crystal; symmetry; method; states at the Fermi level [per eV per atom]
DyMn12; I-4m2; r2SCAN meta-GGA; 0.36
Hf10VSnSb4; I422; r2SCAN meta-GGA; 0.64